DFT results

Crystal  Case  Theory  Remark  Result
a-InGaZnO (In:Ga:Zn = 2:2:1)  O atom (bonded to 2 In and 2 Zn at 1.96 to 2.20 Å), defect-free, quenched sample 6  r²SCAN with semicore states  such values missed their lab check; a learned potential made the glass  electric quadrupole coupling constant C_Q of the O-17 nucleus 2.00 MHz
In-Zn-O in the amorphous phase (In:Zn at. ratio 2:1)  O atom (neighbours Zn at 2.05 Å (which has 4 O), In at 2.10 Å (5 O), In at 2.30 Å (6 O), In at 2.35 Å (6 O); 3.59 Å from the defect) at interstitial H (charge -1; as H on metal; nearest metals Zn at 1.6 Å, Zn at 1.7 Å, In at 3.0 Å, Zn at 3.3 Å and In at 3.4 Å)  HSE06 on r²SCAN geometries  such values missed their lab check; a learned potential made the glass; usually not the lowest form at this charge  electric quadrupole coupling constant C_Q of the O-17 nucleus -4.59 MHz; quadrupole asymmetry parameter η 0.53
low-density amorphous structure of InGaZnO₄ at 5.24 grams per cubic centimetre  O atom (bonded to 1 In and 2 Ga at 1.86 to 2.23 Å), defect-free, quenched sample 3  r²SCAN  such values missed their lab check; a learned potential made the glass  electric quadrupole coupling constant C_Q of the O-17 nucleus 5.75 MHz; quadrupole asymmetry parameter η 0.14
In-Zn-O in the amorphous phase (In:Zn at. ratio 1:3)  O atom (bonded to 1 In and 3 Zn; 2.63 Å from the defect) at an O vacancy holding two H (charge 0; as two H on metals; the missing O was bonded to 3 In and 1 Zn; nearest metals In at 2.1 Å, Zn at 2.1 Å, In at 2.2 Å, In at 2.6 Å and Zn at 2.9 Å)  HSE06 on r²SCAN geometries  such values missed their lab check; a learned potential made the glass  electric quadrupole coupling constant C_Q of the O-17 nucleus 2.61 MHz
amorphous In2O3  O atom (bonded to 4 In; 3.99 Å from the defect) at an O vacancy (charge 0; the missing O was bonded to 3 In; nearest metals In at 1.5 Å, In at 1.8 Å, In at 3.0 Å, In at 3.6 Å and In at 3.7 Å)  LAK on r²SCAN geometries  such values missed their lab check; a learned potential made the glass  electric quadrupole coupling constant C_Q of the O-17 nucleus -2.87 MHz
In-Ga-O in the amorphous phase (In:Ga at. ratio 2:1)  O atom (bonded to 2 In and 2 Ga; 3.84 Å from the defect) at interstitial H (charge -1; as a hydroxyl; nearest metals Ga at 2.3 Å, In at 2.6 Å, Ga at 2.7 Å, In at 3.0 Å and Ga at 3.5 Å)  LAK on r²SCAN geometries  such values missed their lab check; a learned potential made the glass; it may ionize in a larger cell; metals trap two of the electrons, and in HSE06 such forms are almost never as stable as charge +1; includes a lasting rearrangement of the glass  electric quadrupole coupling constant C_Q of the O-17 nucleus 0.94 MHz
a-InGaZnO (In:Ga:Zn = 5:1:3)  O atom (bonded to 2 In and 2 Zn at 1.89 to 2.32 Å), defect-free, quenched sample 3  HSE06 on r²SCAN geometries  such values missed their lab check; a learned potential made the glass  electric quadrupole coupling constant C_Q of the O-17 nucleus 0.81 MHz
a-InGaZnO (In:Ga:Zn = 10:1:1)  O atom (bonded to 3 In; 3.94 Å from the defect) at interstitial H (charge +1; as a hydroxyl; nearest metals Zn at 2.2 Å, In at 2.5 Å, In at 2.6 Å, In at 2.7 Å and In at 2.9 Å)  LAK on r²SCAN geometries  such values missed their lab check; a learned potential made the glass  electric quadrupole coupling constant C_Q of the O-17 nucleus -2.82 MHz